According to harmonic transition-state theory on RPBE//rev-vdW-DF2, the Langmuir–Hinshelwood step cyclo[C(C)CHCHCHCH](a) + O(a) → cyclo[C(C)CCHCHCH](a) + OH(a) over Rh(111) has a log10(kf/s⁻¹) at 200 °C, per site at unit coverages of -3.8, a log10(kf/s⁻¹) at 300 °C, per site at unit coverages of -0.8, a log10(kf/s⁻¹) at 400 °C, per site at unit coverages of 1.3 and a base-10 logarithm of the per-site reverse rate constant in s⁻¹ at 300 °C and unit coverages of 4.5.

At the harmonic transition-state theory on r2SCAN+rVV10//rev-vdW-DF2 level, scission of surface-bound CH2CH(C)O into surface-bound CH2CHO and a carbon adatom on Mo(321) (remark: the same calculation in rev-vdW-DF2 missed its lab check on barriers) shows a log₁₀ of the forward rate constant kf (s⁻¹) at 200 °C of 6.8, a log₁₀ of the forward rate constant kf (s⁻¹) at 300 °C of 7.9, a log₁₀ of the forward rate constant kf (s⁻¹) at 400 °C of 8.7 and a base-10 logarithm of the per-site reverse rate constant in s⁻¹ at 300 °C and unit coverages of 6.3.

At the harmonic transition-state theory on r2SCAN+rVV10//rev-vdW-DF2 level, the decomposition of surface-bound CH3CH2CH2CH3 to surface-bound CH3CH2CH2CH2 and hydrogen adatom on Ru(0001) (remark: the same calculation in rev-vdW-DF2 missed its lab check on barriers) shows a log₁₀ of the forward rate constant kf (s⁻¹) at 200 °C of 7.1, a log₁₀ of the forward rate constant kf (s⁻¹) at 300 °C of 8.0, a log₁₀ of the forward rate constant kf (s⁻¹) at 400 °C of 8.7, a base-10 logarithm of the per-site reverse rate constant in s⁻¹ at 300 °C and unit coverages of 4.7 and a common logarithm of the reaction probability per molecule striking the surface from the gas at 300 °C of -1.6.

At the harmonic transition-state theory on optB88-vdW//rev-vdW-DF2 level, the elementary step SiCH3(ads) + H(ads) → CH4(ads) + Si(ads) on Co(0001) (remark: the same calculation in rev-vdW-DF2 missed its lab check on barriers) shows a log10(kf/s⁻¹) at 200 °C, per site at unit coverages of -10.1, a log10(kf/s⁻¹) at 300 °C, per site at unit coverages of -6.0, a log10(kf/s⁻¹) at 400 °C, per site at unit coverages of -3.2 and a base-10 logarithm of the per-site reverse rate constant in s⁻¹ at 300 °C and unit coverages of -2.0.

At the harmonic transition-state theory on RPBE//rev-vdW-DF2 level, the reaction Ir(cod)(Cp)* → Ir(cyclo[CCH2CH2CHCHCH2CH2CH])(Cp)* + H* on Ir(211) (cod: 1,5-cyclooctadiene) shows a log₁₀ of the forward rate constant kf (s⁻¹) at 200 °C of 9.7, a log₁₀ of the forward rate constant kf (s⁻¹) at 300 °C of 10.2, a log₁₀ of the forward rate constant kf (s⁻¹) at 400 °C of 10.5, a base-10 logarithm of the per-site reverse rate constant in s⁻¹ at 300 °C and unit coverages of -11.2 and a common logarithm of the reaction probability per molecule striking the surface from the gas at 300 °C of -9.1.

According to harmonic transition-state theory on RPBE//rev-vdW-DF2, decomposition of adsorbed OCH(O)NCHO to adsorbed NCHO and adsorbed HCOO on the Cu(111) surface has a log₁₀ of the forward rate constant kf (s⁻¹) at 200 °C of 9.6, a log₁₀ of the forward rate constant kf (s⁻¹) at 300 °C of 10.3, a log₁₀ of the forward rate constant kf (s⁻¹) at 400 °C of 10.8 and a base-10 logarithm of the per-site reverse rate constant in s⁻¹ at 300 °C and unit coverages of 2.1.

According to harmonic transition-state theory on r2SCAN+rVV10//rev-vdW-DF2, the conversion of adsorbed CH3C(CH)O and adsorbed oxygen into adsorbed CH3C(C)O and adsorbed OH on Ni(111) (remark: the same calculation in rev-vdW-DF2 missed its lab check on barriers) has a log10(kf/s⁻¹) at 200 °C, per site at unit coverages of 0.4, a log10(kf/s⁻¹) at 300 °C, per site at unit coverages of 2.6, a log10(kf/s⁻¹) at 400 °C, per site at unit coverages of 4.2 and a base-10 logarithm of the per-site reverse rate constant in s⁻¹ at 300 °C and unit coverages of 3.8.